Calculated properties

## (11-20) hexagonal Sn2Ta surface (P6_222, #180), thickness t = 3.6 Å
hybrid DFT (HSE06) results
remark: doubtful: it includes the strain energy of another functional's geometry
surface energy: 1.1 J/m2

## SmNbO4 (C2/c), (010) surface, 5.5 Å film
DFT (r2SCAN) results
surface energy: 1.1 J/m2

## Mn2Pd3 (I4/mmm), (001) surface, 15.5 Å film
DFT (LDA) results
remark: not the ground state; doubtful: it includes the strain energy of another functional's geometry
surface energy: 1.8 J/m2

## (110) B2 AlGd surface, thickness t = 5.1 Å
hybrid DFT (HSE06) results
remark: doubtful: it includes the strain energy of another functional's geometry
surface energy: 1.0 J/m2